Computed values

Within SOGGA, SrLa2S2H4 [No. 139] is found to have a θ_D from elastic constants of 396.5 K.
TaPt2 [Immm] was studied in PET-OMat-S (machine-learned potential), where its θ_D from elastic constants equals 309.2 K.
Within DFT-PBEsol, Ca2MgO3 [No. 164] is found to have a θ_D from elastic constants of 692.0 K.
KBeSb [No. 194] was studied in DFT-PBEsol, where its θ_D from elastic constants equals 291.5 K.
TiMoN [No. 74] was studied in DFT-HSE06, where its θ_D from elastic constants equals 549.6 K.
Within DFT (LDA), Y2ZnGeN4 [No. 82] is found to have a θ_D from elastic constants of 355.3 K.
K2AlH5 [P4/mmm] was studied in DFT (LDA), where its θ_D from elastic constants equals 458.1 K.
Within PET-MAD-S 1.6 (machine-learned potential), Cs2TeICl5 [No. 107] is found to have a θ_D from elastic constants of 129.1 K.